DFT results

Q: What does r2SCAN with semicore states give for a Ga atom (bonded to 4 O at 1.82 to 1.90 Å) (the lower in coupling of 2 such) in amorphous InGaZnO4 of low density (5.53 g/cm³) (defect-free, quenched sample 7) (remark: such values missed their lab check; a learned potential made the glass)?
A: The ⁷¹Ga NMR quadrupolar coupling parameter C_Q is -20.3 MHz.